Simulation summary

Calculations on Na2Sb [No. 189] with r2SCAN, from the optical spectrum yield a ħω_p (Drude) of 4.11 eV. Calculations on Au2Cs2P2S6 [No. 12] with r2SCAN+rVV10 yield an electron band mass of 0.39 mₑ. Calculations on I2PZr2 [No. 164] with DFT-PBEsol yield a ρ(300 K) of 35.3 μΩ-cm. Calculations on BeCPa [No. 63] with DFT (r2SCAN) yield a calculated density of 9.65 g/cc, a ΔE vs. competing phases of 47 meV/atom, an energy of cohesion of 6.30 eV per atom and an electronic density of states at the Fermi level N(E_F) of 0.61 per eV per atom. With PBE+D3, we obtain for Br2ClSb [No. 9] a m_h* along the heaviest direction of 0.57 mₑ, a hole density-of-states effective mass of 0.49 mₑ, a separation ΔE between the top valence band and the next lower band at the hole band edge of 0.79 eV, a minimum splitting between the top two valence bands near the VBM of 0.67 eV, a heavier-to-lighter carrier mean effective mass ratio of 1.45 and an averaged effective mass of the heavier carrier type (electron or hole) of 0.74 mₑ. Calculations on TaNiGe [Pnma] with DFT (r2SCAN) yield an average volume per atom of 14.0 A^3/atom. Calculations on AuCsMnTe2 [No. 67] with r2SCAN+rVV10 yield a calculated density of 6.35 g/cc, a ΔE vs. competing phases of 8 meV/atom and an energy of cohesion of 3.34 eV per atom. Calculations on Au5La [No. 191] with DFT (r2SCAN) yield a formation energy per atom of -0.49 eV per atom. Calculations on ScFeZnGa4 [P4/mmm] with DFT (r2SCAN) yield a ΔE vs. competing phases of 6 meV/atom and an electronic density of states at the Fermi level N(E_F) of 0.42 per eV per atom. With DFT (r2SCAN), we obtain for La4GeC4 [I-42d] a net magnetic moment μ of 0.00 Bohr magnetons per atom. With DFT (r2SCAN), we obtain for Ta2O3F4 [P4/mbm] an average volume per atom of 12.9 A^3/atom. With hybrid DFT (HSE06), we obtain for zinc diphosphide [No. 98] a calculated electronic band gap of 1.67 eV. In the lab, ZnP2 (black modification (type 2)) shows a band gap of 1.6 eV (single crystal, 2 K, from C exciton series, E parallel to c). Calculations on AuLuO2 [No. 166] with DFT (r2SCAN) yield a formation energy per atom of -2.42 eV per atom. Calculations on BaSr2Ca [P4/mmm] with DFT (r2SCAN) yield a calculated density of 2.67 g/cc and an energy of cohesion of 1.90 eV per atom. With DFT (r2SCAN), we obtain for MgS2 [No. 113] an average volume per atom of 20.6 A^3/atom. Calculations on H2NTi2 [No. 164] with linear response in PBEsol yield an electron-phonon coupling constant λ of 0.39.